{"formula": "InGaZnO4 (amorphous, low density, 5.53 g/cm³)", "case": "O atom (bonded to 1 In, 1 Ga and 1 Zn; 3.56 Å from the defect) at an O vacancy (charge +2; the missing O was bonded to 1 In, 1 Ga and 1 Zn; nearest metals Ga at 1.8 Å, Zn at 1.8 Å, In at 2.2 Å, Zn at 2.8 Å and Zn at 3.3 Å)", "xc": "DFT (r2SCAN)", "remark": "such values missed their lab check; a learned potential made the glass", "¹⁷O NMR quadrupolar coupling parameter C_Q [MHz]": 5.05, "quadrupolar asymmetry parameter ηQ": 0.12}
{"formula": "non-crystalline In–Ga–Zn oxide with [In]:[Ga]:[Zn] = 4:1:1", "case": "O atom (bonded to 2 In, 1 Ga and 1 Zn; 2.36 Å from the defect) at interstitial H (charge -1; as H on metal; nearest metals In at 1.8 Å, In at 2.1 Å, Zn at 2.2 Å, Zn at 2.8 Å and Ga at 3.0 Å)", "xc": "LAK on r²SCAN geometries", "remark": "such values missed their lab check; a learned potential made the glass; the structure isn't a minimum in HSE06; usually not the lowest form at this charge", "¹⁷O NMR quadrupolar coupling parameter C_Q [MHz]": -1.92}
{"formula": "amorphous In-Ga-Zn oxide (In:Ga:Zn = 3:1:2)", "case": "O atom (bonded to 2 In and 2 Zn; 2.71 Å from the defect) at an O vacancy holding one H (charge +1; as H on metal; the missing O was bonded to 2 In, 1 Ga and 1 Zn; nearest metals Zn at 1.8 Å, In at 2.0 Å, In at 2.1 Å, Ga at 2.8 Å and Ga at 3.5 Å)", "xc": "HSE06 on r²SCAN geometries", "remark": "such values missed their lab check; a learned potential made the glass", "¹⁷O NMR quadrupolar coupling parameter C_Q [MHz]": 2.00}
{"formula": "non-crystalline In–Ga–Zn oxide with [In]:[Ga]:[Zn] = 2:2:1", "case": "O atom (bonded to 2 In and 1 Ga at 1.88 to 2.18 Å), melt-quench model no. 3, without defects", "xc": "r²SCAN with semicore states", "remark": "such values missed their lab check; a learned potential made the glass", "¹⁷O NMR quadrupolar coupling parameter C_Q [MHz]": 4.37}
{"formula": "non-crystalline In–Ga–Zn oxide with [In]:[Ga]:[Zn] = 3:1:1", "case": "O atom (bonded to 2 In and 1 Ga at 1.82 to 2.18 Å), melt-quench model no. 3, without defects", "xc": "DFT (r2SCAN)", "remark": "such values missed their lab check; a learned potential made the glass", "¹⁷O NMR quadrupolar coupling parameter C_Q [MHz]": 3.62, "quadrupolar asymmetry parameter ηQ": 0.23}
{"formula": "amorphous indium-zinc oxide (1:3 In:Zn)", "case": "O atom (bonded to 1 In and 4 Zn at 2.00 to 2.22 Å), melt-quench model no. 2, without defects", "xc": "DFT (r2SCAN)", "remark": "such values missed their lab check; a learned potential made the glass", "¹⁷O NMR quadrupolar coupling parameter C_Q [MHz]": 0.67, "quadrupolar asymmetry parameter ηQ": 0.53}
{"formula": "non-crystalline In–Ga–Zn oxide with [In]:[Ga]:[Zn] = 1:3:2", "case": "O atom (bonded to 1 In, 1 Ga and 1 Zn; 2.79 Å from the defect) at an O vacancy holding one H (charge -1; as H on metal; the missing O was bonded to 2 Ga and 1 Zn; nearest metals Zn at 1.2 Å, Ga at 1.8 Å, Ga at 2.2 Å, Zn at 3.1 Å and Zn at 3.6 Å)", "xc": "LAK on r²SCAN geometries", "remark": "such values missed their lab check; a learned potential made the glass; metals trap two of the electrons, and in HSE06 such forms are almost never as stable as charge +1; includes a lasting rearrangement of the glass", "¹⁷O NMR quadrupolar coupling parameter C_Q [MHz]": 4.14}
{"formula": "non-crystalline In–Ga–Zn oxide with [In]:[Ga]:[Zn] = 2:3:1", "case": "O atom (neighbours Ga at 1.87 Å (which has 4 O), Ga at 1.96 Å (4 O), In at 2.18 Å (5 O); 2.03 Å from the defect) at an O vacancy holding one H (charge +1; as H on metal; the missing O was bonded to 1 In, 2 Ga and 1 Zn; nearest metals Ga at 2.0 Å, Ga at 2.2 Å, Zn at 2.2 Å, In at 2.6 Å and Ga at 2.9 Å)", "xc": "LAK on r²SCAN geometries", "remark": "such values missed their lab check; a learned potential made the glass; includes a lasting rearrangement of the glass", "¹⁷O NMR quadrupolar coupling parameter C_Q [MHz]": 5.61, "quadrupolar asymmetry parameter ηQ": 0.26}
{"formula": "amorphous In2O3", "case": "O atom (bonded to 3 In; 2.69 Å from the defect) at an O vacancy holding one H (charge +1; as H on metal; the missing O was bonded to 4 In; nearest metals In at 2.0 Å, In at 2.5 Å, In at 2.6 Å, In at 3.0 Å and In at 3.7 Å)", "xc": "DFT (r2SCAN)", "remark": "such values missed their lab check; a learned potential made the glass", "¹⁷O NMR quadrupolar coupling parameter C_Q [MHz]": 6.42, "quadrupolar asymmetry parameter ηQ": 0.62}
{"formula": "amorphous indium-gallium oxide (1:2 In:Ga)", "case": "O atom (bonded to 3 Ga; 2.41 Å from the defect) at an O vacancy holding one H (charge +1; as H on metal; the missing O was bonded to 4 Ga; nearest metals Ga at 1.8 Å, Ga at 2.0 Å, Ga at 2.2 Å, Ga at 2.2 Å and Ga at 3.3 Å)", "xc": "DFT (r2SCAN)", "remark": "such values missed their lab check; a learned potential made the glass", "¹⁷O NMR quadrupolar coupling parameter C_Q [MHz]": 4.94, "quadrupolar asymmetry parameter ηQ": 0.56}
{"formula": "non-crystalline In–Ga–Zn oxide with [In]:[Ga]:[Zn] = 4:2:3", "case": "O atom (bonded to 2 In and 1 Ga at 1.83 to 2.18 Å), melt-quench model no. 2, without defects", "xc": "r²SCAN with semicore states", "remark": "such values missed their lab check; a learned potential made the glass; the sign means little, as η is near 1", "¹⁷O NMR quadrupolar coupling parameter C_Q [MHz]": -5.26}
{"formula": "amorphous In-Ga-Zn oxide (In:Ga:Zn = 1:1:4)", "case": "O atom (bonded to 3 Zn; 3.17 Å from the defect) at an O vacancy (charge +2; the missing O was bonded to 1 In and 3 Zn; nearest metals Zn at 1.9 Å, Zn at 2.1 Å, In at 2.2 Å, Zn at 2.5 Å and Zn at 3.6 Å)", "xc": "LAK on r²SCAN geometries", "remark": "such values missed their lab check; a learned potential made the glass", "¹⁷O NMR quadrupolar coupling parameter C_Q [MHz]": 4.75}